LiCu3Ru2O6 (space group C2/m, #12) was studied in DFT-r2SCAN, where its electron density of states mass equals 13 m_e, its effective density of conduction states at 300 K equals 1.2e+21 per cm³, its distance to the next conduction band of its spin equals 0.00 eV, its hole mass equals 5.2 m_e, its hole density of states mass equals 12 m_e and its effective density of valence states at 300 K equals 1.1e+21 per cm³. Mg6MnFeO8 (space group P4/mmm, #123) was studied in r2SCAN+U, where its electron density of states mass equals 0.35 m_e, its effective density of conduction states at 300 K equals 5.2e+18 per cm³, its distance to the next conduction band of its spin equals 0.71 eV, its hole mass equals 6.7 m_e, its hole density of states mass equals 7.1 m_e and its effective density of valence states at 300 K equals 4.8e+20 per cm³. Rb2NbCl4F2 (space group C2/m) was studied in r2SCAN+rVV10, where its electron density of states mass equals 9.6 m_e, its effective density of conduction states at 300 K equals 7.4e+20 per cm³, its distance to the next conduction band of its spin equals 0.01 eV, its hole density of states mass equals 17 m_e, its effective density of valence states at 300 K equals 1.8e+21 per cm³ and its distance to the next valence band of its spin equals 2.31 eV. Within r2SCAN+rVV10, Cs3IF2 (space group Immm) is found to have an electron density of states mass of 0.41 m_e, an effective density of conduction states at 300 K of 6.7e+18 per cm³, a distance to the next conduction band of 0.62 eV, a hole mass of 2.4 m_e, a hole density of states mass of 4.5 m_e and an effective density of valence states at 300 K of 2.4e+20 per cm³.